Computed values

Within RPBE//r2SCAN+rVV10, the removal of one surface atom as Ru(g) on bare Ru(101̄0) following hydrogen adsorption, 1.1 × 10¹⁴ cm⁻² H added (cell area 0.92 nm²) (remark: not checked against measurements; an upper bound; its electronic state is in doubt; r2SCAN+rVV10's magnetism here may be an artefact) is found to have a minimum removal energy over the sites sampled, any ligands coming from the surface of 6.98 eV.
Within rev-vdW-DF2//r2SCAN+rVV10, the removal of one surface atom as H2O(g) on reconstructed hydroxylated tetragonal SrTiO₃(001), SrO-terminated, with OH bridging two Sr and lattice OH, after adsorbing 5.0 HF per nm² (cell area 1.21 nm²) (remark: not checked against measurements; a rebuilt layer, which a real surface needn't reach; an upper bound) is found to have a minimum removal energy over the sites sampled, any ligands coming from the surface of 0.73 eV.
The removal of one surface atom as LaCl3(g) on hexagonal La₂O₃(0001), initially bare, with 3.3 O per nm² each replaced by 2 Cl (cell area 1.20 nm²) was studied in HSE06//r2SCAN+rVV10 (remark: not checked against measurements; a rebuilt layer, which a real surface needn't reach; an upper bound), where its minimum removal energy over the sites sampled, any ligands coming from the surface equals 5.50 eV.
Within r2SCAN+rVV10, the removal of one surface atom as GaBr3(g) on GaN(0001), with OH on three in four of the top Ga atoms and H2O on the rest, after replacing 5.7 OH per nm² by Br (1.05 nm² cell) (remark: not checked against measurements; a rebuilt layer, which a real surface needn't reach; an upper bound; the polar slab has an unscreened field; the starting surface has a lower form) is found to have a minimum removal energy over the sites sampled, any ligands coming from the surface of 5.97 eV.
The removal of one surface atom as WO2F2(g) on O-precovered W(110) (θ_O = 0.5 ML, 2×1, threefold hollows) after F adsorption to a coverage of 21.2 nm⁻² (cell area 1.13 nm²) was studied in r2SCAN+rVV10 (remark: not checked against measurements; a rebuilt layer, which a real surface needn't reach; an upper bound), where its minimum removal energy over the sites sampled, any ligands coming from the surface equals 2.63 eV.
Within r2SCAN+rVV10, the removal of one surface atom as SiCl4(g) on initially bare Si₀.₅Ge₀.₅(100)-p(2×2) with buckled dimers after adsorption of 8.2 Cl per nm² (cell area 1.23 nm²) (remark: not checked against measurements; a rebuilt layer, which a real surface needn't reach; an upper bound; one random arrangement of the alloy) is found to have a minimum removal energy over the sites sampled, any ligands coming from the surface of 2.46 eV.
The removal of one surface atom as SiS(g) on restructured form of adsorbate-free C54-TiSi₂(001) after adsorbing 7.7 S per nm² (cell area 1.57 nm²) was studied in RPBE//r2SCAN+rVV10 (remark: not checked against measurements; a rebuilt layer, which a real surface needn't reach; an upper bound), where its minimum removal energy over the sites sampled, any ligands coming from the surface equals 2.17 eV.
Within HSE06//r2SCAN+rVV10, the removal of one surface atom as GaCl3(g) on initially clean GaAs(110) with 8.9 adsorbed HCl molecules per nm² (cell area 1.35 nm²) (remark: not checked against measurements; a rebuilt layer, which a real surface needn't reach; an upper bound) is found to have a minimum removal energy over the sites sampled, any ligands coming from the surface of 0.39 eV.
Within RPBE//r2SCAN+rVV10, the removal of one surface atom as Rh(g) on initially bare Rh(111), after adsorbing 5.4 F per nm² (0.75 nm² cell) (remark: not checked against measurements; an upper bound; r2SCAN+rVV10's magnetism here may be an artefact) is found to have a minimum removal energy over the sites sampled, any ligands coming from the surface of 5.21 eV.
Within RPBE//r2SCAN+rVV10, the removal of one surface atom as H2O(g) on OH-terminated a-InGaZnO₄ with 5.2 HCl/nm² adsorbed (rearranged structure) (cell area 1.16 nm²) (remark: not checked against measurements; a rebuilt layer, which a real surface needn't reach; an upper bound; one patch of a glass that a learned potential made) is found to have a minimum removal energy over the sites sampled, any ligands coming from the surface of 0.42 eV.
Within r2SCAN+rVV10, the removal of one surface atom as Nb(g) on bare Nb(110) following oxygen adsorption, 13.0 × 10¹⁴ cm⁻² O added (cell area 0.92 nm²) (remark: not checked against measurements; an upper bound) is found to have a minimum removal energy over the sites sampled, any ligands coming from the surface of 6.78 eV.
Within rev-vdW-DF2//r2SCAN+rVV10, the removal of one surface atom as SiCl4(g) on Si(111) with each top Si singly capped by OH, 7.8 OH per nm² of which are replaced by Cl (cell area 1.15 nm²) (remark: not checked against measurements; an upper bound; its electronic state is in doubt) is found to have a minimum removal energy over the sites sampled, any ligands coming from the surface of 6.02 eV.